Pd2NiPtSi2 (Pmm2), 3 + 3 superlattice by hybrid DFT (HSE06) -> N(E) within ~0.4 eV of EF 0.145 states/eV per atom